Simulation summary

crystal; symmetry; theory; max. atomic moment [μ_B]; μ_0M_s [T]; magnitude of the spin polarisation P at the Fermi energy [%]
NbMo2O6 (niobium molybdenum oxide); P4_2/mnm; DFT (r2SCAN); 0.95; 0.00; 0.00